Within r²SCAN+rVV10 on r²SCAN geometries, (111) cleavage with Re replacing Co atoms at the fracture plane in CoSi₂ (space group #225) (fluorite (C1) structure, 2.05 Re atoms/nm², i.e. 1 per 4 primitive cells of the cleavage plane, no net charge in the cell, fracture between atomic planes separated by 1.53 Å, both surfaces terminated by Si) (remark: not checked against measurements) is found to have a change in the rigid work of separation per Re atom (from the pure crystal's) of -0.50 eV, a peak traction (in rigid separation, estimated at r2SCAN's peak opening) of 30.3 GPa and a relative change in the peak traction (from the pure crystal's, estimated at r2SCAN's peak opening) of -4.8 %.